Calculated properties

compound; space group; theory; volume [Å³ per atom]
Ag1 Cl5 Li4; I4/mmm; PET-MAD-S 1.6 (machine-learned potential); 18
As1 In4 P1 Sb2; Pm; DFT-PBEsol; 31